Task: estimate the rev-vdW-DF2 result for the reaction acac* → CH3C(O)CHC(CH2)O* + H* on Al-terminated Ni2Al3(10-11) (acac: acetylacetonate).
Answer: C-H distance in the transition state (breaking bond) 1.68 Å, magnitude of the transition state's imaginary frequency (rigid slab) 818 cm-1, net Bader charge on the adsorbate in the transition state -3.31 e and zero-point correction to the forward barrier -0.19 eV

Q: What does rev-vdW-DF2 give for the reaction RuCp2* → Ru(cyclo[CCHCHCHCH])(Cp)* + H* on Ru(10-15) precovered with 8.9 O per nm² (surface cell area 1.69 nm²) (remark: the layer has a lower arrangement that the search missed; the layer rearranges into a higher form than its reference, and a lower one may exist; the search may have missed a lower arrangement of the layer)?
A: The C-H distance in the transition state (breaking bond) is 1.66 Å, the magnitude of the transition state's imaginary frequency (rigid slab) is 698 cm-1, the net Bader charge on the adsorbate in the transition state is -0.25 e and the zero-point correction to the forward barrier is -0.18 eV.

Q: What does rev-vdW-DF2 give for the reaction CH3CH(CH2)CH3* → CH3C(CH2)CH3* + H* on Al-terminated θ-CuAl2(001) precovered with 2.7 (Cp) per nm² (1.83 nm² cell) (remark: the layer rearranges into a higher form than its reference, and a lower one may exist)?
A: The C-H distance in the transition state (breaking bond) is 1.98 Å, the magnitude of the transition state's imaginary frequency (rigid slab) is 351 cm-1, the net Bader charge on the adsorbate in the transition state is -0.78 e and the zero-point correction to the forward barrier is -0.16 eV.

Task: estimate the rev-vdW-DF2 result for the reaction Ti(CH3)2Cp2* → Ti(cyclo[CCHCHCHCH])(CH3)2(Cp)* + H* on Si-terminated C54-TiSi2(111) precovered with 13.2 H per nm² (surface cell area 1.82 nm²) (remark: the layer has a lower arrangement that the search missed; the surface itself rearranges; counts from the reactant's rearranged layer; the top may be too high, as its layer is in a higher form than the reactant's; the search may have missed a lower arrangement of the layer; may include a further rebuilding of the surface).
Answer: C-H distance in the transition state (breaking bond) 1.57 Å, magnitude of the transition state's imaginary frequency (rigid slab) 1258 cm-1, net Bader charge on the adsorbate in the transition state -0.60 e and zero-point correction to the forward barrier -0.18 eV

Task: estimate the rev-vdW-DF2 result for the reaction MoCp2Cl2* + O* → Mo(cyclo[CCHCHCHCH])CpCl2* + OH* on Mo(110) precovered with 9.1 O per nm² (surface cell area 1.75 nm²) (remark: the barrier may be far too high, as the path may not begin at the reactant's lowest pose).
Answer: C-H distance in the transition state (breaking bond) 1.40 Å, H-O distance in the transition state (forming bond) 1.24 Å, magnitude of the transition state's imaginary frequency (rigid slab) 1118 cm-1, net Bader charge on the adsorbate in the transition state -1.61 e and zero-point correction to the forward barrier -0.26 eV

Task: estimate the rev-vdW-DF2 result for the reaction Rh(EtCp)(chd)* → Rh(cyclo[C(CHCH3)CHCHCHCH])(chd)* + H* on Rh(111) precovered with 5.7 NH per nm² (1.57 nm² cell, chd: 1,3-cyclohexadiene) (remark: the barrier may be too high, as the path starts above the reactants' lowest state).
Answer: C-H distance in the transition state (breaking bond) 1.46 Å, magnitude of the transition state's imaginary frequency (rigid slab) 895 cm-1, net Bader charge on the adsorbate in the transition state -0.09 e and zero-point correction to the forward barrier -0.25 eV

Q: What does rev-vdW-DF2 give for the dissociation of adsorbed CH4 into adsorbed CH3 and adsorbed H on the Si-terminated (111) surface of CoSi2 precovered with 5.4 CH3 per nm² (surface cell area 1.12 nm²) (remark: the surface itself rearranges)?
A: The C-H distance in the transition state (breaking bond) is 1.42 Å, the magnitude of the transition state's imaginary frequency (rigid slab) is 1286 cm-1, the net Bader charge on the adsorbate in the transition state is -0.31 e and the zero-point correction to the forward barrier is -0.11 eV.

Task: estimate the rev-vdW-DF2 result for the elementary step CH4* + * → CH3* + H* on Ir(100).
Answer: C-H distance in the transition state (breaking bond) 1.43 Å, magnitude of the transition state's imaginary frequency (rigid slab) 842 cm-1, net Bader charge on the adsorbate in the transition state 0.04 e and zero-point correction to the forward barrier -0.10 eV